crystal	case	method	remark	momentum-transfer cross section (at 100 eV) [Å²]
isolated neutral Tc–Au atom pair	collision treated classically, repulsive wall only, lowest state found, as a function of relative translational energy	scalar-relativistic CCSD(T)	not checked against measurements	5.22